Computed values

r²SCAN on r²SCAN+rVV10 geometries run on bare wurtzite ZnO(10-10), Cl atom (in ClF2; bonded to 2 F, and to O of the surface) of reacted ClF3 (split into ClF2 (on O and Zn) and F (on Zn)), coverage 0.75 per nm² (remark: other products may be lower) finished: ground-state q_Bader(Cl) = 1.15 e